DFT results

Task: estimate the hybrid DFT (HSE06) result for Sc on Si's site next to a vacancy of C in 4H-SiC (P63mc) (4H polytype, charge -2, spin 1/2, on the hexagonal site of C and the quasi-cubic site of Si, about Cs symmetry, nucleus: Sc with 4 C at 2.18 to 2.95 Å, part of the defect and with the most spin) (remark: transition-metal guests' couplings missed their lab check).
Answer: isotropic ⁴⁵Sc hyperfine coupling a 18.0 MHz and axial ⁴⁵Sc hyperfine coupling b (A∥ = a + 2b) 28.1 MHz

Task: estimate the r2SCAN+rVV10 result for MoO2Cl2 on clean monoclinic ZrO2(001) (molecularly adsorbed at 0.93 per nm²) (remark: partly dissociated, with a bond stretched by over 18%; the surface is metastable, as it has a lower form; at best metastable, as a reacted form is lower in r2SCAN+rVV10; a bond of the surface opens).
Answer: deformation energy of the surface 3.69 eV, deformation energy of the adsorbate 3.21 eV, interaction energy of the deformed adsorbate and surface -10.42 eV, nonlocal dispersion term of the adsorption energy -0.60 eV, zero-point energy change on adsorption 0.04 eV and highest harmonic wavenumber of the adsorbate 836 cm-1

Task: estimate the DFT (r2SCAN) result for Cl at the Σ9 (114)[1-10] symmetric tilt grain boundary in fcc Ir (substituting for Ir, 0.8 solute atoms per nm²) (remark: a lower structure may exist).
Answer: shortest Cl-Ir distance 2.40 Å, Bader charge of the Cl solute -0.33 e and expansion normal to the boundary, relative to the clean one 0.02 Å

Q: What does HSE06 on r2SCAN geometries give for an O atom (bonded to 3 In at 2.06 to 2.17 Å) in amorphous In-Zn oxide (In:Zn = 5:1) (defect-free, quenched sample 4) (remark: such values missed their lab check; a learned potential made the glass)?
A: The quadrupole coupling C_Q of ¹⁷O is 4.50 MHz.